Simulation summary

Q: What does r2SCAN give for Pt4CuAl3 in I4/mmm?
A: The calculated band gap E$_{g}$ is 0.00 eV.

Q: What does r2SCAN give for SrLaCuSi3 in Fmmm?
A: The EFG tensor eigenvalue V$_{zz}$ for Sr is -0.50 ×10²¹ V/m², the asymmetry parameter of the electric field gradient at Sr is 0.25, the size of the Sr NMR quadrupolar coupling C$_{Q}$ is 3.67 MHz, the highest NQR transition frequency for Sr is 0.609 MHz, the EFG tensor eigenvalue V$_{zz}$ for La is 1.63 ×10²¹ V/m² and the asymmetry parameter of the electric field gradient at La is 0.09.

Q: What does r2SCAN give for orthorhombic SrYAuSi$_{3}$ in Fmmm?
A: The orbital-resolved DOS at E$_{F}$ for Sr 4d (eV⁻¹ per Sr atom) is 0.43, the orbital-resolved DOS at E$_{F}$ for Y 4d (eV⁻¹ per Y atom) is 0.96, the orbital-resolved DOS at E$_{F}$ for Au 5d (eV⁻¹ per Au atom) is 0.083 and the orbital-resolved DOS at E$_{F}$ for Si 3p (eV⁻¹ per Si atom) is 0.16.

Q: What does r2SCAN give for tetragonal Cu$_{2}$Ge in P4/nmm?
A: The compression modulus is 122 GPa.